Simulation summary

r²SCAN+SOC run on SnGeS2 (Pmc21), electrons (remark: The undoped crystal's own electrons and holes change the coefficient by 10 μV/K or more up to 10¹⁸ per cm³ at 900 K, and the second set's often at heavier doping and lower temperature too. Those values hang on the gap, and on giving electrons and holes the same relaxation time. r2SCAN usually makes a gap too narrow. HSE06 gives these bands a gap of 1.28 eV) finished: Seebeck coefficient at 300 K and a carrier concentration of 1e+18 cm⁻³ = -466 μV K⁻¹, Seebeck coefficient at 300 K and a carrier concentration of 1e+19 cm⁻³ = -275 μV K⁻¹, Seebeck coefficient at 300 K and a carrier concentration of 1e+20 cm⁻³ = -116 μV K⁻¹, Seebeck coefficient at 300 K and a carrier concentration of 1e+21 cm⁻³ = -45 μV K⁻¹
HSE06+SOC run on BaCa(SO4)2 (P-3m1), electrons in the conduction band finished: Seebeck coefficient at 300 K and a carrier concentration of 1e+18 cm⁻³ = -436 μV K⁻¹, Seebeck coefficient at 300 K and a carrier concentration of 1e+19 cm⁻³ = -243 μV K⁻¹, Seebeck coefficient at 300 K and a carrier concentration of 1e+20 cm⁻³ = -86 μV K⁻¹
HSE06+SOC run on Hf2Ni2GaBi (I-42d), holes finished: Seebeck coefficient at 300 K and a carrier concentration of 1e+18 cm⁻³ = 560 μV K⁻¹, Seebeck coefficient at 300 K and a carrier concentration of 1e+19 cm⁻³ = 366 μV K⁻¹, Seebeck coefficient at 300 K and a carrier concentration of 1e+20 cm⁻³ = 193 μV K⁻¹, Seebeck coefficient at 300 K and a carrier concentration of 1e+21 cm⁻³ = 57 μV K⁻¹
r²SCAN+SOC run on SrCuScS3 (Cmcm), electrons in the conduction band (remark: The undoped crystal's own electrons and holes change the coefficient by 10 μV/K or more up to 10¹⁸ per cm³ at 900 K, and the second set's often at heavier doping and lower temperature too. Those values hang on the gap, and on giving electrons and holes the same relaxation time. r2SCAN usually makes a gap too narrow. HSE06 gives these bands a gap of 1.88 eV) finished: Seebeck coefficient at 300 K and a carrier concentration of 1e+18 cm⁻³ = -476 μV K⁻¹, Seebeck coefficient at 300 K and a carrier concentration of 1e+19 cm⁻³ = -282 μV K⁻¹, Seebeck coefficient at 300 K and a carrier concentration of 1e+20 cm⁻³ = -114 μV K⁻¹, Seebeck coefficient at 300 K and a carrier concentration of 1e+21 cm⁻³ = -36 μV K⁻¹